First-principles data

cyclo[CH(SiCl3)CHCHCHCH](ads) on NbSi2(10-12), Si-terminated was studied in rev-vdW-DF2, where its zero-point energy change on adsorption equals 0.02 eV, its net Bader charge on the adsorbate equals -1.27 e, its work function change on adsorption (one adsorbate per 1.53 nm²) equals -0.16 eV and its highest harmonic wavenumber of the adsorbate equals 3112 cm-1.
Within binary-encounter-Bethe (BEB) theory on Hartree-Fock orbitals with an ωB97M-V threshold, gaseous SiF4 (name: silicon tetrafluoride) (remark: not checked against measurements; its ionization threshold is unsure) is found to have a total electron-impact ionization cross section at 500 eV of 3.72 Å² and a total electron-impact ionization cross section at 1000 eV of 2.39 Å².
Within r²SCAN-D4//ωB97X-D3(BJ), the gas-phase dissociative ionization e⁻ + AlH2I → AlH2 + I⁺ + 2 e⁻ (remark: not checked against measurements) is found to have a thermochemical threshold energy at 0 K of 13.93 eV.
BF3 on clean Ta(110) (non-dissociative adsorption, θ = 0.81 nm⁻²) was studied in r²SCAN+rVV10 (remark: this method missed its lab check), where its adsorption energy (negative if bound) equals -1.09 eV.
the reaction [Zr(OH)4(H2O)2] + NO3⁻ + H⁺ ⇌ [Zr(NO3)(OH)3(H2O)2] + H2O in aqueous solution (ligand, in any protonation state: nitrate) was studied in r²SCAN-D4/SMD//B3LYP-D4 with no outer waters and a literature proton hydration energy (remark: not checked against measurements, and ωB97M-V/SMD's mean absolute error on binding constants is 8.1 log units), where its log10 of the equilibrium constant at 25 °C equals 5.5.
Within harmonic transition-state theory on r²SCAN+rVV10//rev-vdW-DF2, the loss of one H atom from adsorbed CHNH2 to the Co/Si-terminated CoSi(100) surface, leaving CNH2* and H* (remark: the same calculation in rev-vdW-DF2 missed its lab check on barriers; the slab's lower magnetic state isn't used) is found to have a log10 of the forward rate constant in s⁻¹ (200 °C) of 4.6, a log10 of the forward rate constant in s⁻¹ (300 °C) of 6.2, a log10 of the forward rate constant in s⁻¹ (400 °C) of 7.4 and a log10 of the backward rate constant in s⁻¹ (300 °C, per site at unit coverages) of 11.3.
Within non-spin-polarized r²SCAN+rVV10//rev-vdW-DF2 in VASP, the reaction AlH2F* → AlH2* + F* on W(110) (remark: the same calculation in rev-vdW-DF2 missed its lab check; these minima needn't be the lowest) is found to have a forward barrier from the local minimum just before the transition state of 0.425 eV and a reverse barrier from the local minimum just after the transition state of 0.273 eV.
Within harmonic transition-state theory on optB88-vdW//rev-vdW-DF2, loss of one H atom from adsorbed CH3CH2CH2CH to the surface, forming CH3CH2CH2C* and H*, on Si-terminated Mo3Si(110) (remark: the same calculation in rev-vdW-DF2 missed its lab check on barriers) is found to have a log10 of the forward rate constant in s⁻¹ (200 °C) of 9.9, a log10 of the forward rate constant in s⁻¹ (300 °C) of 10.5, a log10 of the forward rate constant in s⁻¹ (400 °C) of 10.9 and a log10 of the backward rate constant in s⁻¹ (300 °C, per site at unit coverages) of 11.9.
Within RPBE//r²SCAN+rVV10, the etch step *RuCl2 + *Cl → RuCl3(g) (the Ru is an adatom, and takes Cl from the terrace) on Ru(0001) with 1.0 Cl/nm² on the terrace (lateral cell area of 1.01 nm²) (remark: not checked against measurements; the open-shell product is less sure; the products lie above the transition state; the saddle covers only part of the step; the saddle may be that of another motion) is found to have an overall barrier (largest rise from any state to a later one, desorption included) of 4.11 eV.
The band of the antisymmetric C-H stretch of CH3 bonded to Si (6 modes per cell) at the reacting site after the step N-H* + SiMe3Cl → N-SiMe3* + HCl on β-Si3N4(0001) functionalized with NH2 at 6.0/nm² and NH at 6.0/nm² (lateral cell size 1.5 nm²) was studied in r²SCAN+rVV10 (remark: such values missed their lab check in r2SCAN+rVV10; the product may have lower forms), where its harmonic wavenumber of the band's lowest mode equals 3082 cm-1 and its harmonic wavenumber of the band's highest mode equals 3098 cm-1.
Within r²SCAN+rVV10, lone tantalum atom on a free-standing one-layer 1H-WS2 membrane with a small pore of two neighbouring missing S columns (at the energy maximum along the penetration reaction coordinate) is found to have a deformation energy of the sheet of 4.50 eV.
Within ωB97X-D3(BJ), gaseous cyclohexene⁺ (doublet, cation of: cyclohexene) is found to have a zero-point energy of 3.930 eV.
Within DFT (PBEsol), the Ta_Mo substitutional defect at the (112) symmetric [1-10]-tilt grain boundary in C11b MoSi2 (one solute per 0.82 nm² of boundary area) (remark: not checked against measurements) is found to have a segregation energy from a substitutional site in bulk MoSi2 (negative if bound) (most stable site) of -0.70 eV.
Within HSE06 on r²SCAN+rVV10 geometries, antipolar orthorhombic (Pbca) Hf0.5Zr0.5O2 with La on 6.25% of the cation sites and compensating vacancies on 1.56% of the O sites (clamped to the polar phase's (001) plane at +1% biaxial strain, in its own lowest orientation, one quasi-random Hf15Zr15La2O63 cell) (remark: not checked against measurements) is found to have a highest filled level relative to the polar Pca21 film's (aligned at the anions) of -0.04 eV and a lowest empty level relative to the polar Pca21 film's (aligned at the anions) of 0.17 eV.
the aqueous cleavage of the Si-Ge bond of SiH2(GeH3)-GeH3 (a cluster model of SiGe) by water (3 further explicit waters, in pure water, associative path) was studied in ωB97M-V/SMD//B3LYP-D4 (remark: this method missed its lab check; ωB97M-V's barriers for Ge and SiGe are far above those from measured etch rates), where its gas-phase electronic part of the Gibbs energy barrier at 25 °C equals 150.5 kJ/mol, its continuum solvation part of the Gibbs energy barrier at 25 °C equals -77.7 kJ/mol, its zero-point part of the Gibbs energy barrier at 25 °C equals -1.5 kJ/mol, its thermal enthalpy part of the Gibbs energy barrier at 25 °C equals -0.8 kJ/mol and its entropic (-TΔS) part of the Gibbs energy barrier at 25 °C equals 44.7 kJ/mol.
EtOH adsorbed on amorphous HfO2 with 6.7 F per nm² (non-dissociative adsorption, θ = 0.84 nm⁻²) was studied in r²SCAN+rVV10 (remark: one small patch, and a learned potential made the glass; the surface is metastable, as it has a lower form; a bond of the surface opens), where its net Bader charge on the adsorbate equals 0.08 e and its vacuum level shift on adsorption equals -0.60 eV.
Within r2SCAN meta-GGA, a Ga atom (with a share of the trapped electrons; neighbours O at 1.86, 1.86 and 1.94 Å; nearest metal Ga at 2.46 Å; 3.51 Å from the defect) at an O vacancy holding one H (charge -1; as H on metal; the missing O was bonded to 2 In and 2 Zn; nearest metals In at 2.0 Å, Zn at 2.0 Å, In at 2.5 Å, Zn at 2.8 Å and Ga at 3.6 Å) in glassy InGaZnO4 (remark: not checked against measurements; a learned potential made the glass; it may ionize in a larger cell; metals trap two of the electrons, and in HSE06 such forms are almost never as stable as charge +1; without the cell's charged background, about 0.2 eV higher per unit of positive charge; with the core hole its sign may differ) is found to have an initial-state Ga 1s binding-energy shift (relative to its element's mean in the defect-free film) of -0.49 eV and an initial-state Ga 1s binding-energy shift (relative to the same atom without the defect) of -0.31 eV.
Within rev-vdW-DF2, the band of the Hf-Cl stretch of Cl bonded to Hf (2 modes per cell) at the reacting site after the step O-HfCl3* + H2S → O-HfCl2(SH)* + HCl (earlier: HfCl4 binds at O-H and loses Cl as HCl) on (101) surface of α-cristobalite SiO2 with 4.9 Q³ silanols/nm² (lateral cell size 1.6 nm²) (remark: not checked against measurements; the product may have lower forms; less sure, as it couples to atoms that were held) is found to have an infrared intensity (per cell, field normal to the surface) of 25 km/mol.
thermal ALD of CoAl on Al/Co-terminated CoAl(110) from Co(CO)3(NO), then AlH3(N(CH3)3) (doses: 10 Pa for 2 s then 100 Pa for 10 s, with 5 s purges) was studied in a mean-field microkinetic model on r²SCAN+rVV10//rev-vdW-DF2 (worse than guessing on published processes) (remark: this model missed its lab check; growth from the precursor alone may be false; the model has no sink for the precursor's carbon, so any that stays limits growth; saturation is unsure, as dense layers rebuild the surface; the slab's lower magnetic state isn't used; no growth of CoAl, with solid AlN favoured; that may be false, as this functional puts deposition too far uphill; the co-reactant alone keeps depositing its own metal; not yet steady), where its net Al growth per cycle (100 °C) equals 0.00 atoms/nm², its net Co growth per cycle (100 °C) equals 0.090 atoms/nm², its net Al growth per cycle (200 °C) equals 0.17 atoms/nm² and its net Co growth per cycle (200 °C) equals 0.00 atoms/nm².
Within scalar-relativistic r²SCAN, an isolated neutral Na–Br atom pair (lowest electronic state identified) is found to have a highest occupied orbital energy (1.8 Å apart) of -5.64 eV and a highest occupied orbital energy (2 Å apart) of -5.90 eV.
An O atom (bonded to 2 In and 2 Zn; 3.22 Å from the defect) at an O vacancy holding one H (charge -1; as H on metal; the missing O was bonded to 1 Ga and 2 Zn; nearest metals In at 1.6 Å, In at 1.8 Å, Zn at 1.9 Å, Zn at 3.5 Å and In at 3.6 Å) in a-InGaZnO (In:Ga:Zn = 5:1:3) was studied in r2SCAN meta-GGA (remark: such values missed their lab check; a learned potential made the glass; it may ionize in a larger cell; metals trap two of the electrons, and in HSE06 such forms are almost never as stable as charge +1), where its quadrupole coupling C_Q of ¹⁷O equals 3.10 MHz and its field-gradient asymmetry η equals 0.54.
An In atom (bonded to 5 O; to 6 O without the defect; 2.49 Å from the defect) at an O vacancy (charge 0; the missing O was bonded to 2 In, 1 Ga and 1 Zn; nearest metals In at 1.7 Å, Zn at 1.9 Å, In at 2.5 Å, Ga at 2.6 Å and Zn at 3.5 Å) in a-InGaZnO (In:Ga:Zn = 4:2:3) was studied in r2SCAN meta-GGA (remark: not checked against measurements; a learned potential made the glass; it may ionize in a larger cell; with the core hole its sign may differ), where its initial-state In 1s binding-energy shift (relative to its element's mean in the defect-free film) equals 0.49 eV and its initial-state In 1s binding-energy shift (relative to the same atom without the defect) equals 0.12 eV.
the gas-phase reaction Cu(iPr-amd) → Cu(CH3) + CH3CH(CH3)NC(CH3)NCHCH3 (iPr-amd: N,N'-diisopropylacetamidinate) was studied in transition-state theory on CCSD(T)//PBE0-D3(BJ) with Lindemann falloff (remark: the same calculation in ωB97M-V missed its lab check on main-group rates; the saddle lies below the separated products), where its log10 of the rate constant in s⁻¹ (300 °C, in 100 Pa of N2) equals 4.7.
Within transition-state theory on HSE06-D3(BJ)//r²SCAN+rVV10, the reaction Cl* + Si2H6 → SiH3* + SiH3Cl on Cl-terminated Si0.5Ge0.5(100)-(2×1) (one Cl per dimer atom) (1.22 nm² slab cell, gas phase at 10 Pa) (remark: r2SCAN+rVV10 missed its lab check on sticking probabilities; a lower, reacted state exists; one random arrangement of the alloy; with estimated vibrations) is found to have a log10 of the rate constant of the reaction from the adsorbed state in s⁻¹ (250 °C) of -6.1.
Within rev-vdW-DF2 on r²SCAN+rVV10 geometries, one Ar atom in SiBCN glass (H atomic fraction 8%, model stoichiometry Si28B24N54C8H10) (at the diffusion bottleneck of one supercell, ring containing 8 Si, 3 B and 11 N, centred 1.98 Å from the nearest atom of the undistorted network, closest approach Ar···H 2.27 Å) (remark: not checked against measurements; the glass is a bond-switching model; counted from a lower form of the glass) is found to have a barrier to diffusion (highest point of the easiest path through the glass, relative to the lowest site) of 1.90 eV.
ZrCl4 on clean α-Al2O3(0001) (non-dissociative adsorption, θ = 0.73 nm⁻²) was studied in r²SCAN+rVV10, where its net Bader charge on the adsorbate equals -0.36 e and its vacuum level shift on adsorption equals 0.50 eV.
the gas-phase dissociative electron attachment e⁻ + HfCl3(NEtMe) → HfCl3 + NEtMe⁻ was studied in r²SCAN-D4//ωB97X-D3(BJ) (remark: not checked against measurements), where its thermochemical threshold energy at 0 K equals 3.53 eV.
Within B3LYP-D4/C-PCM, the fourth transition state in the aqueous cleavage of the Si-Ge bond of Si(GeH3)2(OH)-GeH3 (a cluster model of SiGe) by HF2⁻ (3 further explicit waters, etchant at 1 mol/L, associative path; at this point: H transfer) is found to have a Si-Ge distance (bond to the leaving group) of 6.010 Å and a magnitude of the imaginary frequency of 799 cm-1.
one Cr adatom on freestanding monolayer h-BN with a single V_B, in-plane lattice expanded by 6% biaxially was studied in RPBE on r²SCAN+rVV10 geometries (remark: not checked against measurements; leaving the opening costs more), where its barrier to pass through the sheet from where it lands equals 0.39 eV.
Within RPBE//rev-vdW-DF2, Si₂Cl₆* ⟶ SiCl₂SiCl₃* + Cl* at the Si-terminated (011) facet of IrSi (lattice constants b < a < c) (remark: not checked against measurements) is found to have a reaction energy (each species adsorbed separately) of -1.20 eV.
the homogeneous gas reaction Al(CH3)3 + H → Al(CH2)(CH3)2 + H2 (abstraction by H) was studied in ωB97X-D3(BJ), where its C-H distance (reacting bond in the first reactant) equals 1.10 Å, its C-H Mayer bond order (reacting bond in the first reactant) equals 0.94, its Hirshfeld charge on the Al in the first reactant equals 0.59 e and its Hirshfeld charge on the C at the reaction site in the first reactant equals -0.32 e.
A Zn atom (bonded to 5 O; to 4 O without the defect; 3.49 Å from the defect) at an O vacancy holding two H (charge 0; as two H on metals; the missing O was bonded to 4 Zn; nearest metals Zn at 1.9 Å, Zn at 2.0 Å, Zn at 2.1 Å, Zn at 2.1 Å and Zn at 3.7 Å) in a-InGaZnO (In:Ga:Zn = 1:1:4) was studied in r2SCAN meta-GGA (remark: such values missed their lab check; a learned potential made the glass; includes a lasting rearrangement of the glass), where its quadrupole coupling C_Q of ⁶⁷Zn equals 16.5 MHz and its field-gradient asymmetry η equals 0.48.